Simulation summary

At the r²SCAN with HSE06 band edges level, Ti on the Si site in TiSi₂O₆ (C2/c, #15) (in the growth that favours it most) shows a formation energy with Fermi level at valence band top (charge +3) of -0.30 eV and a formation energy with Fermi level at valence band top (charge 0) of 0.87 eV.
At the r²SCAN with HSE06 band edges level, the Se vacancy in HgRh₂Se₄ (Fd-3m, #227) (in the growth that favours it most) (remark: further charges may be stable) shows a formation energy with Fermi level at valence band top (charge +2) of 1.75 eV, a formation energy with Fermi level at valence band top (charge +1) of 1.72 eV and a formation energy with Fermi level at valence band top (charge 0) of 0.85 eV.
According to r²SCAN with HSE06 band edges, interstitial Ge in SrCa₃Ge₂ (Pmc2₁, #26) (in the growth that favours it most) (remark: further charges may be stable) has a formation energy with Fermi level at valence band top (charge +3) of 2.25 eV, a formation energy with Fermi level at valence band top (charge +2) of 1.27 eV, a formation energy with Fermi level at valence band top (charge +1) of 1.35 eV, a formation energy with Fermi level at valence band top (charge 0) of 1.76 eV, a formation energy with Fermi level at valence band top (charge -1) of 2.63 eV and a formation energy with Fermi level at valence band top (charge -2) of 3.38 eV.
At the r²SCAN with HSE06 band edges level, Ni on Lu's site in LuY3O6 (C2) (site 2a at 0 0 0, in the growth that favours it most) (remark: further charges may be stable) shows a formation energy with Fermi level at valence band top (charge +3) of -0.21 eV, a formation energy with Fermi level at valence band top (charge +1) of 1.01 eV, a formation energy with Fermi level at valence band top (charge 0) of 2.24 eV, a formation energy with Fermi level at valence band top (charge -1) of 4.09 eV, a formation energy with Fermi level at valence band top (charge -2) of 8.31 eV and a formation energy with Fermi level at valence band top (charge -3) of 13.35 eV.
At the r²SCAN with HSE06 band edges level, Cl on the S site in CuBS₂ (I-42d, #122) (in the growth that favours it most) shows a formation energy with Fermi level at valence band top (charge +1) of 0.59 eV and a formation energy with Fermi level at valence band top (charge -1) of 5.02 eV.
At the r²SCAN+rVV10 with HSE06 band edges level, F on the O site in stibioclaudetite (SbAsO₃) (P2₁/c, #14) (site 4e at 0.02 0.59 0.67, in the growth that favours it most) shows a formation energy with Fermi level at valence band top (charge +1) of -1.38 eV, a formation energy with Fermi level at valence band top (charge 0) of 1.72 eV and a formation energy with Fermi level at valence band top (charge -1) of 4.27 eV.
According to r²SCAN+rVV10 with HSE06 band edges, Ba on the Rb site in Rb₂AgNbS₄ (Fddd, #70) (in the growth that favours it most) (remark: further charges may be stable) has a formation energy with Fermi level at valence band top (charge +1) of -0.70 eV and a formation energy with Fermi level at valence band top (charge 0) of 1.59 eV.
At the r²SCAN+rVV10 with HSE06 band edges level, Sr on Sn's site in Sr2SnS4 (Ama2) (in the growth that favours it most) shows a formation energy with Fermi level at valence band top (charge +4) of 0.82 eV, a formation energy with Fermi level at valence band top (charge +3) of 0.69 eV, a formation energy with Fermi level at valence band top (charge +2) of 1.16 eV, a formation energy with Fermi level at valence band top (charge +1) of 2.54 eV, a formation energy with Fermi level at valence band top (charge 0) of 3.52 eV and a formation energy with Fermi level at valence band top (charge -2) of 6.65 eV.